Calculated properties

Within optB88-vdW on rev-vdW-DF2 geometries, an ordered monolayer of the thiol C6HF5S (R-SH → RS* + H*, R = pentafluorophenyl, H* on a surface anion) on clean (-111) surface of monoclinic ZrO2 (coverage 3.38 molecules nm⁻², 3 per surface cell) (remark: not checked against measurements) is found to have a reaction energy per molecule relative to the uncoated surface and gas-phase molecules (negative = favorable) of -1.77 eV.
Within r2SCAN+rVV10, a Cl atom (no bond to the surface; accepting 3 H bonds from O) of reacted SiCl4 (split into Cl3Si (on Hf and O) and Cl (with no bond to the surface)) on HfO2(-111) (monoclinic, hydroxylated, 2.3 terminal OH + 2.3 bridging OH + 2.3 H2O per nm²) (adsorbate coverage of 0.76 per nm²) (remark: other products may be lower) is found to have a minimum H···A hydrogen-bond distance with this atom as acceptor A and O as donor of 1.87 angstrom and a height relative to the topmost heavy atom of the surface before adsorption of 1.7 angstrom.
A complex of interstitial F and a substitutional F impurity at the C site in 4H-silicon carbide (quasi-cubic C site, spin moment 0 μB in charge state +2 and 1 μB in charge state +1) was studied in r²SCAN (remark: this method missed its lab check), where its E(1+/2+) - E_VBM equals 1.84 eV and its E_CBM - E(1+/2+) equals 0.77 eV.
Within r2SCAN with semicore states, an O atom (bonded to 3 In at 2.00 to 2.10 Å) in amorphous In2O3 (defect-free, quenched sample 7) (remark: such values missed their lab check; a learned potential made the glass) is found to have a ¹⁷O quadrupole coupling constant (C_Q) of 5.23 MHz.
a Mg adatom on bare TaC(100) was studied in r2SCAN+rVV10 (remark: this method missed its lab check on barriers), where its Ea for hopping along the fast-diffusion direction equals 0.272 eV.
rock-salt AlN co-doped with 16.7 at.% Mg and 16.7 at.% Sn (cation basis) (no applied stress, one SQS realization with cell contents Al32Mg8Sn8N48) was studied in r2SCAN+rVV10, where its crystal volume per cation-sublattice site equals 18.36 Å³.
Within r2SCAN+rVV10//rev-vdW-DF2, the reaction Hf(CH3O)(MeCp)2(NH)* → Hf(CH3O)(MeCp)2* + NH* on Hf/N-terminated HfN(100) (remark: this method puts whole depositions too far uphill) is found to have a reaction energy E_rxn, non-interacting separate adsorbates of 1.05 eV.
A complex of a P antisite on the In site and a P antisite on the In site in cubic indium(III) phosphide (F-43m) (charge +1, spin 1/2, about C1 symmetry, nucleus: P with 4 In at 2.56 to 2.59 Å, 4.21 Å from the atom with the most spin) was studied in HSE06 (remark: this charge is never the stable one), where its site spin magnetisation (Voronoi-cell integration) equals 0.030 electrons, its Ns↑ − Ns↓ in the atom's PAW sphere equals 0.005 electrons, its net p-electron spin within the atom's projector augmented-wave sphere equals 0.012 electrons and its Nd↑ − Nd↓ in the atom's PAW sphere equals 0.001 electrons.